Formula, Symmetry, Theory, Result
Li5CuSbAs, Pmma, DFT-r2SCAN, magnetization M 0.00 Bohr magnetons per atom
GdTaIr2Sb2, I-42d, DFT-r2SCAN, elastic shear modulus 68 GPa; E-modulus 177 GPa
PdNb2Se6, C2/m, r2SCAN+rVV10, E_f -0.81 eV per atom
Sr3CrO5, P4/mmm, a learned potential, energy of the lowest competing structure from a structure search relative to this crystal (both relaxed with an MLIP only) 31 meV atom⁻¹